Task: estimate the r2SCAN+rVV10 result for a full inhibitor layer of aniline (bound by aniline → C6H6N* + H*) on bare amorphous Al2O3 (1.11 nm² cell, 2.7 molecules per nm²) (remark: one patch of a glass that a learned potential made).
Answer: ⟨d(N–Al)⟩ for bonds to the surface 1.94 Å, average total Bader charge of the largest chemisorbed fragment of a molecule -0.81 e and supercell dipole moment change from the uninhibited surface, positive when the positive end points to the vacuum 0.76 e Å